Calculated properties

Al5InN3P3 (P31m)
functional: PBE
mixing enthalpy with respect to P3m1 Al₂NP and P3m1 In₂NP: 52.83 meV/atom